Simulation summary

Task: estimate the r²SCAN+rVV10 result for C10H12Br4CoN2 (P-1).
Answer: distance to the next valence band of its spin 0.00 eV and distance to the valence top of the other spin 0.62 eV

Q: What does r²SCAN+rVV10 give for RbLiMnTe2 (I-4m2)?
A: The distance to the next valence band of its spin is 0.46 eV.

Q: What does r²SCAN+U give for KNiCl3 (No. 194)?
A: The distance to the next valence band of its spin is 0.00 eV.

Q: What does DFT (r2SCAN) give for double perovskite Ca2ScOsO6?
A: The distance to the next valence band of its spin is 0.20 eV.

Q: What does r²SCAN+U+rVV10 give for Cd2MnBr6 (P-31m)?
A: The distance to the next valence band of its spin is 0.00 eV.

Task: estimate the r²SCAN+rVV10 result for Zr3SBr7 (No. 156).
Answer: distance to the next valence band of its spin 0.00 eV

Q: What does r²SCAN+U give for BiMgFeO5 (No. 14)?
A: The distance to the next valence band of its spin is 0.00 eV.

Q: What does DFT (r2SCAN) give for Ba3SrOs2O9 (No. 164)?
A: The distance to the next valence band of its spin is 0.07 eV.

Task: estimate the DFT (r2SCAN) result for CaPd2F8 (C2/m).
Answer: distance to the next valence band of its spin 0.00 eV

Task: estimate the r²SCAN+U result for Sr2CrO4 (No. 11).
Answer: distance to the next valence band of its spin 0.31 eV

Task: estimate the DFT (r2SCAN) result for BeAm2Si2O7 (No. 113).
Answer: distance to the next valence band of its spin 0.00 eV

Q: What does r²SCAN+U+rVV10 give for KLiMnI4 (No. 82)?
A: The distance to the next valence band of its spin is 0.41 eV.